{"compound": "hexagonal MoAl5", "space_group": "P6_322, #182", "method": "mBEEF", "density of electronic states g(E) within roughly 0.4 eV on either side of the Fermi level [states/eV per atom]": 0.185}
{"compound": "cubic Co8N", "space_group": "Fm-3m, #225", "method": "SOGGA", "density of electronic states g(E) within roughly 0.4 eV on either side of the Fermi level [states/eV per atom]": 1.087, "spin polarization P close to the Fermi level [%]": -50.84, "largest atomic spin magnetic moment [μB]": 1.889}
{"compound": "RuInSn", "space_group": "P4/nbm", "system": "2 + 2 superlattice", "method": "DFT-r2SCAN", "density of electronic states g(E) within roughly 0.4 eV on either side of the Fermi level [states/eV per atom]": 0.522}
{"compound": "tetragonal CoRuCuAl2", "space_group": "P4mm, #99", "system": "1:1 superlattice", "method": "mTASK", "density of electronic states g(E) within roughly 0.4 eV on either side of the Fermi level [states/eV per atom]": 0.641}